With DFT-r2SCAN, we obtain for an O atom (bonded to 2 In and 2 Zn; 3.89 Å from the defect) at interstitial H (charge -1; as a hydroxyl; nearest metals Zn at 2.5 Å, In at 2.6 Å, Zn at 2.6 Å, In at 3.0 Å and Zn at 3.0 Å) in low-density amorphous InGaZnO<sub>4</sub> (4.75 g/cm³) (remark: not checked against measurements; a learned potential made the glass; it may ionize in a larger cell; metals trap two of the electrons, and in HSE06 such forms are almost never as stable as charge +1; without the cell's charged background, about 0.2 eV higher per unit of positive charge; with the core hole its sign may differ) an initial-state O 1s binding-energy shift (relative to its element's mean in the defect-free film) of 0.14 eV and an initial-state O 1s binding-energy shift (relative to the same atom without the defect) of 0.35 eV.
Calculations on gaseous TaI (name: tantalum monoiodide) with B2GP-PLYP-D3(BJ)//ωB97X-D3(BJ) (remark: not checked against measurements; includes a large, rough spin-orbit shift; a ground state's spin is unsure; not a one-electron transition, so may not be a spectrum's first strong band; probably a little low, as the bonds to iodine come out too short) yield a vertical electron affinity of 1.68 eV.
With harmonic transition-state theory on RPBE//rev-vdW-DF2, we obtain for the splitting of surface-bound SiCl<sub>3</sub>OCH(CH<sub>2</sub>N(CH<sub>3</sub>)<sub>2</sub>)(CH<sub>3</sub>) into surface-bound SiCl<sub>2</sub>OCH(CH<sub>2</sub>N(CH<sub>3</sub>)<sub>2</sub>)(CH<sub>3</sub>) and one Cl adatom on the NiSi<sub>2</sub>(111) slab terminated by silicon a log10 of the backward rate constant in s⁻¹ (300 °C, per site at unit coverages) of -1.4 and a log10 of the reaction probability per collision from the gas (300 °C) of -18.7.
Calculations on Sr-doped m-HfO<sub>2</sub> (P21/c), 3.12 cat% Sr, with 1.56% compensating O vacancies (in-plane lattice fixed to the polar phase's (111) plane at +2% biaxial strain, most stable orientation of this phase, one Hf<sub>31</sub>SrO<sub>63</sub> special quasirandom structure) with HSE06 on r2SCAN+rVV10 geometries (remark: not checked against measurements) yield an energy relative to the polar Pca21 film of 3.6 meV per formula unit.
With r2SCAN-D4//ωB97X-D3(BJ), we obtain for the protonolysis reaction SiH<sub>2</sub>Cl<sub>2</sub>(g) + H<sub>2</sub>O<sub>2</sub>(g) → SiHCl<sub>2</sub>OOH(g) + H<sub>2</sub>(g) a reaction enthalpy at 298 K of -95.2 kJ/mol.
With transition-state theory on HSE06-D3(BJ)//r2SCAN+rVV10, we obtain for the reaction PH2* → PH* + H* (decomposition of an adsorbed fragment; the group's H moves to a surface C atom that is two bonds from its site) at two neighbouring top atoms (C-PH2 and bare C) on otherwise H-covered 4H-SiC(000-1) (0.98 nm² cell) (remark: r2SCAN+rVV10 missed its lab check on barriers) a log10 of the rate constant of crossing the barrier in s⁻¹ (1100 °C) of 11.2, a log10 of the rate constant of crossing the barrier in s⁻¹ (1350 °C) of 11.4 and a log10 of the rate constant of crossing the barrier in s⁻¹ (1600 °C) of 11.6.
Calculations on the reaction Si-O + NH3 → Si-NH2 + H-O of one molecule with one Si-O bond in organosilicate glass (SiCOH) with 25% of the bridging O atoms replaced by CH<sub>2</sub> (Si<sub>32</sub>C<sub>16</sub>O<sub>48</sub>H<sub>32</sub> supercell) (bare site, one Si–O bond (1.62 Å, Si–O–Si angle 135°) chosen for a low-lying TS, with 4 O around the Si to be attacked and 2 Si around the leaving O) with r2SCAN+rVV10 (remark: the glass is a bond-switching model) yield a Bader charge of the attacked Si of 3.27 e and a Bader charge of the leaving O of -1.64 e.
Calculations on the Se + Se system (two neutral atoms in free space) (lowest-lying state found, central collision (b = 0), energy in the centre-of-mass frame) with scalar-relativistic PBE0 (remark: not checked against measurements) yield a distance of closest approach (at 1000 eV) of 0.608 Å and a distance of closest approach (at 3000 eV) of 0.423 Å.
With PBE0-D3(BJ)//ωB97X-D3(BJ), we obtain for gaseous Rh(N2) (name: (dinitrogen)rhodium) (remark: not checked against measurements) a vertical ionization energy of 7.41 eV, an adiabatic ionization energy of 7.37 eV, a vertical electron affinity of 0.70 eV, an adiabatic electron affinity of 0.88 eV and an anion vertical detachment energy of 0.94 eV.
With rev-vdW-DF2, we obtain for SiH2N(C(CH3)(NCH3))(CH3) adsorbed on Co/Si-terminated CoSi(100) a net Bader charge on the adsorbate of -0.19 e, a work function change on adsorption (one adsorbate per 1.17 nm²) of -1.15 eV and a highest harmonic wavenumber of the adsorbate of 3048 cm-1.
With rev-vdW-DF2, we obtain for the reaction TiF4* + AlI3* → AlFI3* + TiF3* on Al-terminated γ-TiAl(110) (remark: a reactant or product has no intact minimum) a Ti-F distance in the transition state (breaking bond) of 2.63 Å, a F-Al distance in the transition state (forming bond) of 2.33 Å, a magnitude of the transition state's imaginary frequency (rigid slab) of 74 cm-1 and a net Bader charge on the adsorbate in the transition state of -2.95 e.
Calculations on a C atom (in C5HF6O2; bonded to H and 2 C) of reacted hexafluoroacetylacetone (enol) (split into C5HF6O2 (on Si) and H (on O)) on dehydrated a-SiO<sub>2</sub> (strained, exposed Si sites, 1.4 free OH nm⁻²) (0.69 nm⁻² coverage) with r2SCAN ΔSCF on r2SCAN+rVV10 geometries (remark: its lab check passed, but had no case like this; one small patch, and a learned potential made the glass; the surface is metastable, as it has a lower form; other products may be lower) yield a core-level C 1s binding energy (from the vacuum level of the adsorbate-free surface, calibrated to one measured line) of 291.22 eV.